A15 Nb₃Pt, substitutional Si impurity at the Pt site (SiPt), 1 in 8 / vdW-DF-cx (remark: doubtful: it includes the strain energy of another functional's geometry) / substitution energy -0.36 eV
Ta₆CrRu (I4/mmm, #139), substitutional Fe impurity at the Ru site (FeRu), 1 in 4 / DFT-HSE06 (remark: doubtful: it includes the strain energy of another functional's geometry) / substitution energy 2.31 eV
2H-cuprous aluminate (P6₃/mmc, #194), substitutional P impurity at the Al site (PAl), 1 in 8 / r2SCAN+rVV10 / substitution energy 7.66 eV
VSiC₂ (P3m1, #156), substitutional Ga impurity at the Si site (Ga_Si) (site 2 of 3), 1 in 12 / DFT-PBEsol / substitution energy 1.34 eV
Mg₃BN₃ (magnesium boron nitride) (P4/mmm, #123), substitutional Cd impurity at the B site (CdB), 1 in 4 / DFT-r2SCAN (remark: doubtful) / substitution energy 4.80 eV
In₄NAs₃ (P2₁, #4), substitutional Pb impurity at the In site (PbIn) (site 2 of 4), 1 in 16 / DFT-PBEsol / substitution energy 0.39 eV
Cu₂HgIn₂S₅ (P1, #1), substitutional Al impurity at the In site (AlIn) (site 1 of 2), 1 in 8 / optPBE-vdW (remark: doubtful: it includes the strain energy of another functional's geometry) / substitution energy -1.35 eV
kotulskite (palladium monotelluride) (P6₃/mmc, #194), substitutional Na impurity at the Pd site (NaPd), 1 in 16 / DFT-PBEsol / substitution energy 0.09 eV
Ga4Al3P7 (Imm2), Ge substituting for Ga (site 1 of 2), 1 in 8 / DFT (LDA) (remark: doubtful: it includes the strain energy of another functional's geometry) / substitution energy 1.54 eV
Nb₃GaC (Cmcm, #63), substitutional Ti impurity at the Nb site (TiNb) (14-fold site), 1 in 18 / DFT-HSE06 / substitution energy -0.29 eV
Ru₄Zn₂SnGe (P4/mmm, #123), substitutional Pb impurity at the Sn site (PbSn), 1 in 4 / PET-OMat-S (machine-learned potential) / substitution energy 1.52 eV
RbSn₂Br₅ (Fmmm, #69), substitutional Na impurity at the Rb site (NaRb), 1 in 4 / DFT-r2SCAN / substitution energy 1.02 eV
beta-zirconium monosilicide, substitutional Au impurity at the Si site (AuSi), 1 in 12 / r2SCAN+rVV10 / substitution energy 0.91 eV
W₃MoS₇Te (P3m1, #156), substitutional Se impurity at the Te site (SeTe), 1 in 4 / rVV10 / substitution energy -1.19 eV
V2CS (R-3m), I substituting for S, 1 in 7 / DFT-HSE06 (remark: doubtful: it includes the strain energy of another functional's geometry) / substitution energy 2.72 eV
Mo (Im-3m), Li substituting for Mo, 1 in 32 / DFT-r2SCAN (remark: doubtful) / substitution energy 1.18 eV